DFT results

Compound; Method; Remark; Result; experiment
Ibam SiS2(010) covered by P4/mmm MnIr(112); r²SCAN+rVV10 with HSE06 band edges; this method failed a lab check: a barrier's change between two metals on one substrate; "n-type SBH 2.37 eV; p-type SBH 1.51 eV"; -
Pbcn CaB2O4(001) covered by Im-3m Na(110); r²SCAN+rVV10 with HSE06 band edges; this method failed a lab check: a barrier's change between two metals on one substrate; "n-type SBH 1.65 eV; p-type SBH 5.57 eV"; -
BeTe(110)–Cr3Si interface; r²SCAN with HSE06 band edges; "this method failed a lab check: a barrier's change between two contacts on one III–V crystal; this method failed a lab check: a barrier's change between two nitrides or other such compounds on Si or Ge"; "n-type SBH 2.01 eV; p-type SBH 0.396 eV"; -
Cmc2_1 Si2N2O(010) covered by P4/mmm TaRu(110); r²SCAN+rVV10 with HSE06 band edges; this method failed a lab check: a barrier's change between two metals on one substrate; "n-type SBH 4.17 eV; p-type SBH 2.49 eV"; -
R-3 In6WO12(11-20) covered by Fm-3m NdSb(100); r²SCAN+rVV10 with HSE06 band edges; "this method failed a lab check: a barrier's change between two metals on one substrate; 4f levels left out"; "n-type SBH 0.204 eV; p-type SBH 3.52 eV"; -
Ru(10-10) contact to 1L WSi2N4; r²SCAN+rVV10 with HSE06 band edges; this method failed a lab check: a barrier's change between two contacts, against spectra; "n-type SBH 0.743 eV; p-type SBH 1.95 eV"; -
P63/mmc NbSe2(0001) on P-6m2 InSe(0001); r²SCAN+rVV10 with HSE06 band edges; this method failed a lab check: a barrier's change between two metals on one substrate; "n-type SBH 0.992 eV; p-type SBH 0.109 eV"; -
I4/mmm Ba2ZnN2(001) covered by Fm-3m Ir(100), lattice match 2; r²SCAN+rVV10 with HSE06 band edges; this method failed a lab check: a barrier's change between two metals on one substrate; "n-type SBH 0.993 eV; p-type SBH 0.191 eV"; -
Cmc2_1 Si2N2O(010) covered by P6_3/mmc Re(0001), lattice match 3; r²SCAN+rVV10 with HSE06 band edges; this method failed a lab check: a barrier's change between two metals on one substrate; "n-type SBH 4.10 eV; p-type SBH 2.55 eV"; -
ZrN(100) contact to 1L WSSe (Se side down); r²SCAN+rVV10 with HSE06 band edges; this method failed a lab check: a barrier's change between two contacts, against spectra; "n-type SBH 0.288 eV; p-type SBH 1.64 eV"; -
Fm-3m K2Se(111) covered by C2/m NbTe2(20-1); r²SCAN+rVV10 with HSE06 band edges; this method failed a lab check: a barrier's change between two metals on one substrate; "n-type SBH 2.53 eV; p-type SBH 0.427 eV"; -
Rh(100) contact to 1L MoSSe (S side down); r²SCAN+rVV10 with HSE06 band edges; this method failed a lab check: a barrier's change between two contacts, against spectra; "n-type SBH 0.767 eV; p-type SBH 1.18 eV"; -
Fd-3m C(110) covered by Fm-3m Pt(111), lattice match 3; r²SCAN+rVV10 with HSE06 band edges; this method failed a lab check: a barrier's change between two metals on one substrate; "n-type SBH 4.02 eV; p-type SBH 1.29 eV"; Pt on C (diamond): Schottky barrier for holes = 2 eV (film, oxidised surface, boron-doped CVD layer)
CuAu(101) on CaF2(111) (fluorite structure); r²SCAN+rVV10 with HSE06 band edges; -; n-type SBH 4.29 eV; -
I4/mcm BaTe2(112) covered by Fm-3m Pb(100); r²SCAN+rVV10 with HSE06 band edges; this method failed a lab check: a barrier's change between two metals on one substrate; "n-type SBH 0.713 eV; p-type SBH 0.367 eV"; -
P6/mmm AlB2(10-12) on P-4m2 AlInP2(100) [zincblende (110)]; r²SCAN+rVV10 with HSE06 band edges; this method failed a lab check: a barrier's change between two metals on one substrate; "n-type SBH 0.824 eV; p-type SBH 1.36 eV"; -